Calculations on BiSn2Sc5 (I4/mcm, tetragonal) with r²SCAN yield a computed band gap in the presence of spin-orbit coupling of 0.00 eV.

With r²SCAN, we obtain for NiPt (Pm) a computed band gap in the presence of spin-orbit coupling of 0.00 eV. Measurements on Pt0.5Ni0.5 (alloy, disordered fcc, Fm-3m) find a band gap of 0 eV (a metal, no gap).

Calculations on BaHfSb2 (R-3m) with HSE06 yield a computed band gap in the presence of spin-orbit coupling of 0.00 eV.

With r²SCAN, we obtain for TaRu2 (Cmmm) a computed band gap in the presence of spin-orbit coupling of 0.00 eV.

With r²SCAN, we obtain for Au2Pd2Ba3Ge4 (Immm, orthorhombic) a computed band gap in the presence of spin-orbit coupling of 0.00 eV.

Calculations on ZrCu2TlF8 (C2/m, monoclinic) with r²SCAN yield a computed band gap in the presence of spin-orbit coupling of 0.00 eV.

With HSE06, we obtain for ordered SnSe0.8S0.2 (C2/m, monoclinic) a computed band gap in the presence of spin-orbit coupling of 0.18 eV.

With r²SCAN, we obtain for SrCa3Pt8 (R3m) a computed band gap in the presence of spin-orbit coupling of 0.00 eV.

With r²SCAN, we obtain for TaTi2P2 (P4/mbm, tetragonal) a computed band gap in the presence of spin-orbit coupling of 0.00 eV.

Calculations on HfCuIn2 (P4/mmm) with r²SCAN yield a computed band gap in the presence of spin-orbit coupling of 0.00 eV.

Calculations on Hf3NbZn8 (R3m) with r²SCAN yield a computed band gap in the presence of spin-orbit coupling of 0.00 eV.

With HSE06, we obtain for PbHgMgCa (F-43m, cubic) a computed band gap in the presence of spin-orbit coupling of 0.00 eV.